PBE+U run on GdHf2Al2 (P42/mnm) finished: largest local magnetic moment (spin contribution) = 7.060 Bohr magnetons